Computed values

- amorphous oxide with a metal composition of In:Ga:Zn = 3:2:1, O atom (bonded to 2 In and 1 Ga; 3.95 Å from the defect) at an O vacancy holding two H (charge +2; as one H on metal and a hydroxyl; the missing O was bonded to 2 In and 2 Ga; nearest metals Ga at 1.7 Å, In at 2.3 Å, In at 2.4 Å, Ga at 2.6 Å and In at 3.5 Å): HSE06 on r²SCAN geometries (remark: such values missed their lab check; a learned potential made the glass; the sign means little, as η is near 1) quadrupole coupling C_Q of ¹⁷O -5.84 MHz
- the reaction RhH(PF3)4(g) + 9/2 O3(g) → Rh(s) + 4 POF3(g) + 9/2 O2(g) + 1/2 H2O(g): rev-vdW-DF2 (remark: this method missed its lab check, putting depositions too far uphill) electronic reaction energy -16.31 eV, reaction free energy with each gas at 1 bar (200 °C) -18.43 eV, reaction free energy with each gas at 1 bar (300 °C) -18.89 eV, reaction free energy with each gas at 1 bar (400 °C) -19.33 eV